First-principles data

formula	space group	theory	result
Y3PN5	I4/mcm	DFT-r2SCAN	B0 167 GPa
LaPtCuSn2	P21/m	DFT-r2SCAN	mass per unit volume 9.52 g/cm³
O6PdRhSr2	C2/m, No. 12	DFT-r2SCAN	magnetic moment on the palladium atom 0.22 Bohr magnetons; magnetic moment on the rhodium atom 1.04 Bohr magnetons
As4CaY2Zr	P2/m, No. 10	DFT-HSE06	calculated band gap Eg 0.00 eV
BiCuLa2Se5	Cmc21, No. 36	r2SCAN+rVV10	energy above the hull (EAH) 13 meV/atom; crystal binding energy relative to isolated atoms 4.63 eV per atom; mass per unit volume 6.93 g/cm³; formation energy with SOC -1.421 eV per atom
TaV4W	F-43m	DFT-r2SCAN	spectral reflectance R(λ) at 450 nm 60 %; spectral reflectance R(λ) at 550 nm 63 %; spectral reflectance R(λ) at 633 nm 62 %; spectral reflectance R(λ) at 650 nm 62 %
Zn(NO3)2·2H2O	P21/c, No. 14	r2SCAN+rVV10	44 component of the elastic stiffness tensor in Voigt notation 25.0 GPa; 55 component of the elastic stiffness tensor in Voigt notation 23.7 GPa; 66 component of the elastic stiffness tensor in Voigt notation 14.5 GPa; 15 component of the elastic stiffness tensor in Voigt notation -4.7 GPa; 25 component of the elastic stiffness tensor in Voigt notation 1.6 GPa; 35 component of the elastic stiffness tensor in Voigt notation -3.9 GPa
Ta4Mo3Cr	P4/mmm	DFT-r2SCAN	density of states at the Fermi level with spin-orbit coupling 0.69 per eV per atom